Calculated properties

Compound; Symmetry; System; experiment; Functional; Remark; Result
Ti2ZrGeO8; I-4; -; -; PBEsol0; -; lowest zone-center optical phonon frequency (negative if imaginary) 137.0 cm^-1
CoGe2; Cmce; -1.5% biaxial strain in the (001) plane; -; r2SCAN; -; lowest zone-center optical phonon frequency (negative if imaginary) 120.8 cm^-1
ordered Nb0.5Ta0.5W0.5Mo0.5; Pmmm; -; -; HSE06; -; lowest zone-center optical phonon frequency (negative if imaginary) 155.5 cm^-1
tetragonal perovskite PbBaO3; -; -; -; r2SCAN; -; lowest zone-center optical phonon frequency (negative if imaginary) -43.32 cm^-1
VLiCdO4; Cmcm; at 5 GPa; -; r2SCAN; -; "lowest zone-center optical phonon frequency (negative if imaginary) 93.97 cm^-1; average ε∞ 3.893; direction-averaged n(0) 1.973"
Ga4Re3MnSi4; I4mm; +3% uniaxial strain along [110]; -; PET-MAD-S 1.6 (machine-learned potential); -; lowest zone-center optical phonon frequency (negative if imaginary) 98.17 cm^-1
SnTlI3; R-3; -; -; rVV10; -; lowest zone-center optical phonon frequency (negative if imaginary) 17.01 cm^-1
GaZn2CsSe4; I222; -; -; PET-OMAD-S (machine-learned potential); -; lowest zone-center optical phonon frequency (negative if imaginary) -44.06 cm^-1
Nb2TiSi2; P4/mbm; -; -; PBEsol; -; "lowest zone-center optical phonon frequency (negative if imaginary) 136.8 cm^-1; phonon-limited in-plane resistivity ρab at 300 K 32.26 μΩ-cm; phonon-limited electrical resistivity ρc at 300 K 20.97 μΩ-cm; λe-ph 0.163; conduction-electron mean free path at 300 K 12.19 nm"
CdI2-type ZrTe2; -; +3% uniaxial strain along [11-20]; -; rVV10; -; lowest zone-center optical phonon frequency (negative if imaginary) 96.34 cm^-1
Ga3PtMg3Ge2; P-62m; -; -; PBEsol; -; "lowest zone-center optical phonon frequency (negative if imaginary) 79.64 cm^-1; phonon-limited in-plane resistivity ρab at 300 K 16.28 μΩ-cm; phonon-limited electrical resistivity ρc at 300 K 10.05 μΩ-cm; λe-ph 0.241; conduction-electron mean free path at 300 K 17.72 nm"
CdCaO2; P3121; -; -; WC; -; lowest zone-center optical phonon frequency (negative if imaginary) 36.56 cm^-1
InPtCa2N; P4/mmm; -; -; PBEsol; -; lowest zone-center optical phonon frequency (negative if imaginary) 25.40 cm^-1
SnBaNa2Cl6; R3; -; -; B3LYP+SOC; -; lowest zone-center optical phonon frequency (negative if imaginary) 63.61 cm^-1
Rh3Nb; Pm-3m; -1% biaxial strain in the (111) plane; -; HSE06; -; lowest zone-center optical phonon frequency (negative if imaginary) 147.3 cm^-1
antiferroelectric KCN; -; -; KCN (cubic, Fm-3m): refractive index 1.41 (at 589 nm); r2SCAN+D3(BJ); -; "lowest zone-center optical phonon frequency (negative if imaginary) 55.48 cm^-1; average ε∞ 2.048; direction-averaged n(0) 1.431"
BiCdLi; F-43m; -; -; LDA; -; lowest zone-center optical phonon frequency (negative if imaginary) 117.5 cm^-1
3R-NbS2; -; +1% biaxial strain in the (0001) plane; -; HSE06+D3(BJ); -; lowest zone-center optical phonon frequency (negative if imaginary) 233.2 cm^-1
Ga2ScYN4; P4/mmm; on the lattice of YScIn2N4; -; PET-OMat-S (machine-learned potential); -; lowest zone-center optical phonon frequency (negative if imaginary) -231.4 cm^-1
MgPb4Se5; R-3m; -; -; r2SCAN; -; lowest zone-center optical phonon frequency (negative if imaginary) 31.27 cm^-1
SnCd5S5Te; P3m1; -; -; r2SCAN; -; lowest zone-center optical phonon frequency (negative if imaginary) 15.01 cm^-1
NiV; Cmmm; -; -; HSE06; doubtful: it relaxed to a cell whose proportions differ from the given one's by over 8%; lowest zone-center optical phonon frequency (negative if imaginary) -113.3 cm^-1
ordered BeCdZn0.5Hg0.5S3; Cm; +2.25% shear strain between [100] and [010]; -; r2SCAN; -; "lowest zone-center optical phonon frequency (negative if imaginary) 25.04 cm^-1; average ε∞ 5.788; direction-averaged n(0) 2.406"
GdAsO4; I41/amd; +3.38% shear strain between [110] and [001]; -; HSE06; -; lowest zone-center optical phonon frequency (negative if imaginary) 99.33 cm^-1